CClO3Y (space group P-6m2) | r2SCAN meta-GGA | cell volume per atom: 18 Å³ per atom
LiMgPtP (lithium magnesium platinum phosphide) (space group F-43m) | r2SCAN meta-GGA | cell volume per atom: 14 Å³ per atom